DFT results

crystal & space group & theory & remark & relative total energy (Amm2 phase taken as zero) [meV per atom] \\
\hline
rhombohedral BaTiO3 & R3m & rSCAN & doubtful: it includes the strain energy of another functional's geometry & -0.08 \\